## clean (110) surface of molybdenum, reaction MoO2Br2 → MoO2Br* + Br* at a full inhibitor layer of acetic acid (bound by AcOH → C2H3O* + O* + ½ H2; 3.9 per nm²), 1.54 nm² cell
r2SCAN+rVV10 results
remark: an unconfirmed saddle
partial charge of the reacting Br atom at the transition state from Bader analysis: -0.52 e